crystal & system & method & remark & E_ads of the unreacted molecule (negative = bound) [eV] & ΔE_rxn from the separated reactants to the separated products [eV] & E(adsorbed products) − E(separated reactants), before desorption [eV] & desorption energy of the gaseous product [eV] \\
\hline
alpha-cristobalite SiO2 (101) surface, single silanol coverage 4.9 /nm² & reaction O-Zr(C5H5)(NMe2)2* + H2O → O-Zr(C5H5)(NMe2)(OH)* + HNMe2 (co-reactant's ligand exchange; following O-H* + ZrCp(NMe2)3 → O-Zr(C5H5)(NMe2)2* + HNMe2; the grafted Zr is bonded to one O of the surface), 1.63 nm² slab cell & r2SCAN+rVV10 & not checked against measurements & -0.72 & -0.61 & -1.02 & 0.41 \\